First-principles data

Within r2SCAN, B on Al's site in wurtzite AlN [P63mc] (neutral) is found to have a smallest eigenvalue of the on-site force-constant matrix of B of 15.5 eV/Å², a middle eigenvalue of the on-site force-constant matrix of B of 15.5 eV/Å² and an on-site force constant of B along the stiffest direction of 17.0 eV/Å².

a free-standing (010) slab of monoclinic (P21/c) ZrO2 with 6 cation layers (3 H2O adsorbed on each surface per 27 Å² cell) was studied in PBEsol on r2SCAN+rVV10 geometries (remark: not checked against measurements; some molecules are loosely bound and turn easily; sensitive to the arrangement of H), where its magnitude of the vacuum-level offset between the two faces equals 0.02 eV.